## BrCN → CBr + N (gas phase), parent molecule: cyanogen bromide
CCSD(T)//ωB97X-D3(BJ) results
remark: not checked against measurements
bond dissociation energy at 0 K: 7.94 eV

## baddeleyite-type hafnium oxide, interstitial H neighboring interstitial N (H_i–N_i), spin magnetic moments of 0 and 1 μB in charge states 0 and -1, respectively
DD-r2SCAN results
remark: a lower electronic state was found; one charge is never the lowest (negative U); such values missed their lab check
E_abs for electron photoemission to the conduction band from q = -1 (vertical): 5.41 eV

## β-Si3N4(0001) (6.0 NH2/nm², 6.0 NH/nm²), Al atom (bonded to 2 C and Cl, and to N of the surface) of intact adsorbed AlMe2Cl, coverage 0.67 × 10¹⁴ cm⁻²
HSE06 ΔSCF on r2SCAN+rVV10 geometries results
remark: its lab check passed, but had no case like this; its calibration, in a metal, may not carry over
binding energy Eb of the aluminum 2p3/2 level with respect to the vacuum level of the surface without adsorbates (calibrated to one measured line): 76.97 eV

## B-tantalum pentoxide (space group C2/c), W replacing Ta (W_Ta)
G0W0 from r2SCAN + r2SCAN relaxation energies results
remark: spin-orbit coupling matters here, and is left out; less sure for a partly filled d or f shell; the host's gap is unsure; not converged with the cell's size; not checked against measurements
transition level ε(+1/0) measured from the VBM: 3.74 eV

## methylated amorphous SiO2 (a model of SiOCH), with 2.8 Si-CH3 and 1.4 OH per nm², reaction C4H10O3P* + H2O → BuPO3H2 + OH* at a full inhibitor layer of butylphosphonic acid (bound by BuPO3H2 + OH* → PC4H10O3* + H2O; 0.7 per nm²), 1.45 nm² cell
r2SCAN+rVV10 results
remark: this method missed its lab check on layers' densities and losses; one patch of a glass that a learned potential made; the slab may have a lower form
reaction energy to the fully separated products, referenced to the separated reactants: 0.58 eV

## gaseous GeF4(OH2)⁻, doublet, in loosely held pieces, anion of: aquatetrafluorogermanium
ωB97X-D3(BJ) results
Ge Hirshfeld charge: 0.37 e
lowest Hirshfeld (stockholder) charge at any one fluorine centre: -0.34 e
highest net charge on an individual fluorine atom from Hirshfeld population analysis: -0.28 e
Hirshfeld ρs(Ge): 0.62
lowest Hirshfeld spin population among the fluorine atoms: 0.04
highest Hirshfeld spin population among the fluorine atoms: 0.15

## SiO2 on Si3N4 (model 2), Si atom (bonded to 3 N at 1.87 to 1.97 Å; 0.0 Å from the defect's centre; 2.3 Å into the amorphous Si3N4 from the interface) at a Si dangling bond (backed by three N) (charge -1; 2.3 Å into the amorphous Si3N4 from the interface) in a stack
r2SCAN ΔSCF on HSE06 geometries results
remark: atoms' shifts narrowly missed their lab check; one small model of the interface; the frozen core made Si's shifts 12% too large in test molecules
Si 2p binding energy shift relative to the average inside the defect-free amorphous Si3N4: -1.93 eV

## interstitial H near the interface of Si3N4 on Si(001), 0.3 Å into the Si from interface 2, bonded to 1 N at charge +1, bonded to 1 N at charge -1
HSE06 results
remark: one site in one model; one charge is only metastable; the H stays a proton, with its electrons on the stack's own atoms; this method missed its lab check
optical (vertical) transition level ε_opt(-1→0) above the valence band edge of Si: 0.30 eV
energy gained by relaxing the defect in charge state 0 from the geometry of charge state -1: 0.89 eV
offset ΔQ of the potential energy minima in the configuration coordinate diagram, 0/-1: 2.8 amu^½ Å

## Si(100)-(2×1) slab with one OH at the same end of every dimer in a row and one H at the opposite end, F atom (in F4S, which has no bond to the surface; bonded to S; accepting an H bond from O; one of 2 alike) of reacted SF6 (split into F4S (with no bond to the surface) and 2 × F (on Si)), coverage 0.85 × 10¹⁴ cm⁻²
r2SCAN+rVV10 results
remark: other products may be lower
F-S bond distance: 1.77 angstrom
accepted H-bond length (H···acceptor, O donor): 1.77 angstrom
z coordinate relative to the highest non-hydrogen atom of the slab without adsorbate: 0.5 angstrom

## wurtzite AlN alloyed with Sr and Ge at 4.17% and 4.17% of the cation sites, respectively, no applied stress, one SQS realization with cell contents Al44Sr2Ge2N48
r2SCAN+rVV10 results
longitudinal acoustic velocity along c (open circuit): 10.42 km/s

## cyclo[CH(SiH)CHCHCHCH]* → cyclo[CH(Si)CHCHCHCH]* + H* on Si-terminated PtSi(011) (b < a < c)
harmonic transition-state theory on optB88-vdW//rev-vdW-DF2 results
remark: the same calculation in rev-vdW-DF2 missed its lab check on barriers
log10 k_fwd (s⁻¹) at 200 °C: 7.3
log10 k_fwd (s⁻¹) at 300 °C: 8.4
log10 k_fwd (s⁻¹) at 400 °C: 9.1
log10 of the reverse rate coefficient in s⁻¹ per surface site at 300 °C, for unit coverages of the reacting species: 6.9

## the aqueous cleavage of the Si-Si bond of SiH2(OH)-SiH3 (a cluster model of silicon) by HF2⁻, 3 further explicit waters, etchant at 1 mol/L, an alternative to the lowest path found, associative path
r2SCAN-D4/SMD//B3LYP-D4 results
remark: this method missed its lab check
Δ‡G at 25 °C (greatest increase from the reactants or any preceding local minimum): 59.7 kJ/mol